* HfTiZr2N (Pmmm): HSE12 calculated E_gap 0.00 eV
* MnRhSb (F-43m): PBEsol mean density of states in a window of roughly ±0.4 eV centred on E_F 0.619 states/eV per atom, electron spin polarization in an energy window around E_F 21.20 %, maximum spin magnetic moment on a single atom 3.430 μ_B
* MnGaSn (I4mm), under biaxial strain of +0.5% in the (001) plane: r2SCAN atomic volume 18.6 Å³/atom
* Cs3H2F (Immm), under biaxial strain of +1.5% in the (001) plane: LDA calculated smallest direct gap 2.508 eV
* Mo2AuC (R-3m): PBEsol intrinsic resistivity at 300 K 31.4 μΩ-cm
* HfSnO4 (Cmmm), under 6 GPa pressure: N12-SX calculated smallest direct gap 4.594 eV
* TiCoIrAl (Pmmm): PET-OMat-S (machine-learned potential) (remark: without LO-TO splitting) ω_max(Γ) 359 1/cm
* Ba3Lu4O9 (R32), under biaxial strain of +2% in the (0001) plane: r2SCAN mean in-plane stress (negative in compression) 5.011 GPa
* Cu2HgPbS4 (I-42m), using the Cu2HgGeS4 cell parameters: PBEsol (remark: without LO-TO splitting) ω_max(Γ) 346 1/cm
* BeC2 (P42/mnm): LC-ωPBE calculated E_gap 7.62 eV
* NaLiCu2S2 (Imm2): PET-OMat-S+D3(BJ) (machine-learned potential) atomic volume 15.2 Å³/atom
* V6C3N2 (C2/m): WC mean density of states in a window of roughly ±0.4 eV centred on E_F 0.598 states/eV per atom
* In2Ga2As3Sb (Amm2), using the In2Ga2P3Sb cell parameters: HSE06 calculated E_gap 0.36 eV
* Sn3PbSe2Te2 (Fmm2): PBEsol atomic volume 29.8 Å³/atom
* InAl4Sb2P3 (Cm): r2SCAN one-third of the trace of the high-frequency dielectric tensor 9.179, directionally averaged long-wavelength refractive index 3.030
* K4Au4Se2TeS (Imm2): vdW-DF3-opt1 (remark: doubtful: it relaxed to a cell whose proportions differ from the given one's by over 8%) atomic volume 28.8 Å³/atom
* Si3GeSn2 (P3m1), -0.75% biaxial strain in the (0001) plane: LDA mean density of states in a window of roughly ±0.2 eV centred on E_F 0.018 states/eV per atom
* WMoRu6 (P-6m2): LDA calculated E_gap 0.00 eV
* CaScZn4 (Pmmm), under biaxial strain of -2% in the (001) plane: HSE06 (remark: without LO-TO splitting) ω_max(Γ) 240 1/cm
* LiIn2SbTe2 (I-4m2), -0.75% biaxial strain in the (110) plane: r2SCAN ΔE vs. the undeformed cell 0.466 meV atom⁻¹, mean in-plane stress (negative in compression) -0.298 GPa
* KAgF6 (R-3m), under 6 GPa pressure: PBEsol atomic volume 12.7 Å³/atom
* pyrite-type SiAs2 (Pa-3): PET-OMAD-S (machine-learned potential) Voigt–Reuss–Hill shear modulus 52.90 GPa, E_VRH 131.6 GPa, single-crystal elastic constant C11 146.7 GPa, single-crystal elastic constant C12 55.24 GPa, single-crystal elastic constant C44 58.29 GPa, Hill-averaged Poisson ratio 0.244
* Pb2Ge3Si3 (Amm2): SCAN atomic volume 25.8 Å³/atom
* Ti6HfNb2In3 (Cmmm), +1.2% biaxial strain in the (001) plane: r2SCAN lowest optical phonon frequency at Γ (imaginary shown as negative) 31.38 1/cm